DFT results

r2SCAN+rVV10 predicts that a MgF₂ (100)/LiTaO₃ (112̄0) junction has an ideal work of separation of 2.24 J m⁻², a minimum distance across the interface d_min of 1.83 angstrom and an interfacial dipole of 0.592 eV.